Computed values

Q: What does r2SCAN give for the (10-2) surface of Zn2PdAuO4 (space group P2/m) (remark: may be polar)?
A: The surface energy σ is 1.1 J/m2.

Q: What does r2SCAN give for the (10-10) Ga7LiN7H surface (space group P3m1, no. 156) (remark: may be polar)?
A: The surface energy σ is 1.8 J/m2.

Q: What does r2SCAN give for the (010) Al5Mg3ScC6 surface (space group Cm, no. 8)?
A: The surface energy σ is 2.4 J/m2.

Q: What does r²SCAN+rVV10 give for the (112) Al2Be3GeSe4 surface (space group C2, no. 5)?
A: The surface energy σ is 0.7 J/m2.